Computed values

Q: What does optB88-vdW//rev-vdW-DF2 give for N2H4* → 2 NH2* on C6H6-precovered Mo(110) (1.7 C6H6/nm²) (in-plane cell area 1.75 nm²) (remark: not checked against measurements)?
A: The reaction energy with each species adsorbed separately is -2.88 eV.

Q: What does r2SCAN+rVV10 give for the reaction F* + H* → HF(g) (recombinative desorption) at the two atoms of one dimer (C-F and C-H) on otherwise H-covered 2×1 surface of diamond(001) (A = 1.01 nm² per surface cell)?
A: The zero-point energy correction to the activation energy is -0.22 eV and the change in the reaction energy on including ZPE, with the products fully separated is -0.16 eV.

Task: estimate the DFT-r2SCAN result for an O atom (bonded to 2 Ga and 1 Zn; to 1 Ga and 2 Zn without the defect; 3.87 Å from the defect) at interstitial H (charge -1; as a hydroxyl; nearest metals Zn at 2.4 Å, Zn at 2.6 Å, Zn at 2.7 Å, Zn at 2.7 Å and Zn at 2.7 Å) in amorphous ternary oxide containing gallium and zinc in a mole ratio of 1 to 5 (remark: such values missed their lab check; a learned potential made the glass; metals trap two of the electrons, and in HSE06 such forms are almost never as stable as charge +1; includes a lasting rearrangement of the glass).
Answer: NQCC C_Q for ¹⁷O 4.89 MHz and quadrupolar asymmetry parameter ηQ 0.42

Q: What does r2SCAN+rVV10 give for an N atom (in C8H21N2Si; bonded to H, C and Si, and to Cu of the surface) of reacted SiH2(NHtBu)2 (split into C8H21N2Si (on Cu and O) and OH (with O from the slab, with no bond to the surface)) on clean Cu2O(111) slab (surface coverage 0.81 nm⁻²) (remark: another termination may be more stable; the surface is metastable, as it has a lower form; includes a rearrangement of the slab; other products may be lower)?
A: The interatomic distance between bonded N and H atoms is 1.03 Å, the interatomic distance between bonded N and C atoms is 1.53 Å, the interatomic distance between bonded N and Si atoms is 1.81 Å, the r(N_ads–Cu_surf) is 1.99 Å and the height relative to the topmost heavy atom of the surface before adsorption is 1.6 Å.

Task: estimate the r2SCAN on r2SCAN+rVV10 geometries result for a C atom (in C6H15O3Ti; bonded to H, O and 2 C; one of 2 alike) of the adsorbed product of the step O-Ti(OiPr)3* + H2O → O-Ti(OH)(OiPr)2* + iPrOH (earlier: Ti(OiPr)4 binds at O-H and loses OiPr as iPrOH) on hydroxylated m-HfO2(-111) slab with 2.3 singly coordinated and 2.3 bridge-bonded OH groups per nm² of surface (surface coverage 0.76 nm⁻²) (remark: the product may have lower forms).
Answer: ground-state partial charge on C from Bader analysis 0.50 e, net Bader charge of the core-ionized carbon atom, core-hole charge included -0.58 e, change in adsorbate Bader electron population from the ground state to the core-hole state (overestimates electron transfer) 0.16 and range (max − min) of C 1s shifts over like atoms in the initial-state approximation 0.27 eV

Q: What does PBEsol ΔSCF on r2SCAN+rVV10 geometries give for an N atom (in C16H41HfN4; bonded to H, 2 C and Hf) of reacted Hf(NEt2)4 (turned into C16H41HfN4 (with H from the slab, on O)) on Si(100)-(2×1):H,OH with one of each on every dimer and all OH along the same edge of the row (surface coverage 0.42 nm⁻²) (remark: not checked against measurements; the surface is metastable, as it has a lower form; other products may be lower)?
A: The core-level shift of N 1s, referenced to N bonded to 2 C and Hf in isolated gas-phase Hf(NEt2)4 is 1.42 eV.

Task: estimate the r2SCAN-D4/SMD//B3LYP-D4 result for H3PO4-assisted aqueous Si–N bond hydrolysis at Si(NH2)2-NH in the cyclic silicon nitride cluster model Si(NH2)2NH(SiH2NH)3 (associative attack at 1 molar etchant, with 3 more water molecules included explicitly) (remark: this method missed its lab check).
Answer: Gibbs energy of the seventh transition state relative to the separated reactants, H transfer, 25 °C -31.4 kJ/mol, free energy of the seventh intermediate, an adduct, with respect to the isolated reactants at 25 °C -31.0 kJ/mol, Gibbs energy of the eighth transition state relative to the separated reactants (Si-N breaks, 25 °C) -14.5 kJ/mol and Gibbs free energy of the product complex relative to the separated reactants at 25 °C -91.9 kJ/mol

Task: estimate the DFT-HSE06 result for the (V_O + Sr_Zr) complex in baddeleyite (ZrO2) (net charge +1, electron spin 1/2, host O site with 3 bonds to Zr averaging 2.09 Å, symmetry close to C1) (remark: this charge is never the stable one).
Answer: N↑ − N↓ summed over all O atoms 1.03 electrons, N↑ − N↓ summed over all Sr atoms 0.00 electrons and N↑ − N↓ summed over all Zr atoms -0.04 electrons

Task: estimate the RPBE at r2SCAN's lattice result for the (Be_i + Be_Ga) complex in GaN (charge +1, Cs symmetry, local vibrational mode: the 3rd highest of 10) (remark: may lie within the host's longitudinal optical band).
Answer: harm. freq. 759 1/cm

Task: estimate the ωB97X-D3(BJ) result for gaseous Co(EtCp)F (name: (ethylcyclopentadienyl)fluorocobalt).
Answer: Hirshfeld charge on Co 0.39 e, stockholder (Hirshfeld) charge on the ethylcyclopentadienyl ligand -0.03 e, Hirshfeld charge on F -0.36 e, Hirshfeld ρs(Co) 2.60, spin population on the ethylcyclopentadienyl ligand (Hirshfeld) 0.29 and Hirshfeld ρs(F) 0.11

Task: estimate the HSE06 ΔSCF on r2SCAN geometries result for the In_Cd defect in CdTe (charge +1, atom: Cd with 4 Te at 2.83 to 2.89 Å, 4.7 Å from the defect) (remark: such values missed their lab check, which had only other elements).
Answer: Cd 3d XPS chemical shift relative to the defect-free host 0.30 eV

Task: estimate the ωB97M-V/C-PCM//B3LYP-D4 result for the aqueous cleavage of the Si-Ge bond of SiH(GeH3)(SiH3)-GeH3 (a cluster model of SiGe) by OH⁻ (3 further explicit waters, etchant at 1 mol/L, associative path) (remark: this method missed its lab check; the change with temperature is unreliable; ωB97M-V's barriers for Ge and SiGe are far above those from measured etch rates).
Answer: log10(k_Eyring/s⁻¹) per bond at 80 °C with 1 mol/L etchant 4.9

Q: What does optB86b-vdW give for the antiparallel heterobilayer of CdCl2 (top) and ZrSe2 (bottom) at the halfway point of the slide from AbC AcB to AbC BaC (site order bottom to top, uppercase = anion, coherently strained layers) (remark: not checked against measurements)?
A: The dipole potential step (upper vacuum relative to lower vacuum) is 61.9 mV.

Q: What does PBEsol ΔSCF on r2SCAN+rVV10 geometries give for an I atom (bonded to Si, and to Ni of the surface) of intact adsorbed SiI4 on pristine NiSi(010) in the Pnma setting with b as the smallest lattice parameter (surface coverage 0.89 nm⁻²) (remark: its lab check passed, but had no case like this; the thin slab distorts; the surface is metastable, as it has a lower form; partly dissociated, with a bond stretched by over 18%; at best metastable, as a reacted form is lower)?
A: The I 3d5/2 binding energy (referenced to the Fermi level, calibrated to one measured line) is 619.65 eV.

Task: estimate the DFT (LDA) result for polar orthorhombic (Pca21) ZrO2 with Al on 6.25% of the cation sites and W on 3.12% of the cation sites (stress-free, one quasi-random Zr29Al2WO64 cell, uniform polarization reversal with oxygen crossing the cation planes, through Pbcm) (remark: the same calculation in r2SCAN+rVV10 missed its lab check; real films switch at far lower fields).
Answer: intrinsic switching field from the maximum slope of the energy path, forward 13.5 MV/cm and intrinsic coercive field for backward switching, from the steepest slope of the energy path 13.2 MV/cm

Q: What does DFT-r2SCAN give for the Si→W substitution at the coincident-site-lattice interface of C54 TiSi2(001) and Ru(0001) (one solute per 0.79 nm² of interface, 1:3 commensurate surface cells, twist angle 29.9°, in-plane strains of 2% and 1.4% in Ru, axes chosen so that a < b < c) (remark: not checked against measurements; an idealized interface, with no sites tried inside the Ru; the conductor would break within itself first)?
A: The E_seg,FS (substitutional site in bulk TiSi2, solute on the TiSi2 fracture surface, negative if favourable) is -1.49 eV.

Q: What does a mean-field microkinetic model on rev-vdW-DF2 (worse than guessing on published processes) give for thermal Ru ALD (Ru(dmpd)2 + H2O) on Ru(10-15) (doses: 10 Pa for 2 s then 100 Pa for 10 s, with 5 s purges, dmpd: 2,4-dimethylpentadienyl) (remark: this model missed its lab check; every site acts as a step edge in the model; the precursor already loosens a ligand as it lands; the model has no sink for the precursor's carbon, so any that stays limits growth; self-limited growth)?
A: The net number of Ru atoms deposited per unit area per cycle at 200 °C is 1.6 atoms/nm², the net number of Ru atoms deposited per unit area per cycle at 300 °C is 4.0 atoms/nm² and the net number of Ru atoms deposited per unit area per cycle at 400 °C is 2.1 atoms/nm².

Task: estimate the ωB97M-V//r2SCAN+rVV10 result for the reaction Hf* + 4 F* + CO(g) → HfF4(CO)(g) at the added Hf atom (originally bonded to 6 F) on HfF4(100) with one added HfF4 unit (1.52 nm² cell) (remark: not checked against measurements).
Answer: overall reaction energy, normalised to the number of atoms removed 1.85 eV

Q: What does DFT-HSE06 give for an O vacancy with added N near the interface of amorphous HfO2 on amorphous InGa3Zn2O8 (1.4 Å into the amorphous InGa3Zn2O8 from interface 1) (remark: one site in one model; the glass itself may hold the carrier; includes a wider rearrangement of the stack; this method missed its lab check)?
A: The thermodynamic transition level ε(+1/-1) relative to the valence band maximum of amorphous InGa3Zn2O8 is 2.72 eV.

Task: estimate the RPBE//r2SCAN+rVV10 result for the etch step (*N)2(*NH)Si(NH2) + HF(g) → (*N)(*NH)SiF(NH2) + *NH (HF breaking the Si-N back bond (to *N)) on β-Si3N4(0001) with surface densities of 6.0 NH2/nm² and 6.0 NH/nm² (surface area of 1.50 nm² per cell) (remark: not checked against measurements).
Answer: reaction energy from the separated reactants to the product 0.28 eV and energy of reaction at the most stable site found, referenced to the separated reactants 0.04 eV

Task: estimate the RPBE at r2SCAN's lattice result for the (V_O + Si_Y) complex in cubic Y2O3 in No. 206 (charge -1, C1 symmetry, local vibrational mode: the 2nd highest of 2) (remark: its lab check passed, but had no case like this).
Answer: harm. freq. 679 1/cm

Q: What does TASK give for a regular Ge-Ge bond with an additional F atom near the interface of GeO2 on Ge(001) after nitridation of the GeO2 (Ge side of interface 2, d = 1.1 Å) (remark: one site in one model; a metastable level in HSE06; the same calculation in HSE06 missed its lab check)?
A: The thermodynamic transition level ε(+1/0) relative to the Ge valence band maximum is 0.65 eV.

Task: estimate the r2SCAN + T-matrix and Boltzmann transport result for the Sr_Zn defect in ZnInGaO4 in No. 160 (ordered supercell, charge state 0, isotropic average) (remark: this method missed its lab check; the real, disordered material conducts heat much less well).
Answer: lattice thermal conductivity at room temperature for a defect concentration of 1 × 10¹⁷ cm⁻³ 24.0 W/(m·K), phonon heat conductivity for 1 × 10¹⁸ defects per cubic centimetre at room temperature 23.7 W/(m·K), κph (T = 300 K, n_def = 1 × 10¹⁹ cm⁻³) 21.7 W/(m·K), lattice heat conductivity for 1 × 10²⁰ defects per cubic centimetre at room temperature 15.6 W/(m·K) and κ_lat(300 K) at a defect concentration of 1×10²¹ cm⁻³ 7.88 W/(m·K)

Task: estimate the DFT-HSE06 result for Zn on Al's site next to interstitial H in wurtzite AlN in P63mc (charge +1, spin 1/2, about Cs symmetry, nucleus: N with 3 Al at 1.86 to 1.90 Å and 1 Zn at 1.89 Å, 3.35 Å from the atom with the most spin, mean of 2 alike).
Answer: smallest-magnitude principal value of the ¹⁴N hyperfine tensor -3.16 MHz, nitrogen-14 hyperfine interaction tensor eigenvalue with the middle absolute value -3.19 MHz, largest-magnitude principal value of the ¹⁴N hyperfine tensor 14.4 MHz and core-polarization correction to the ¹⁴N Fermi-contact hyperfine coupling -5.86 MHz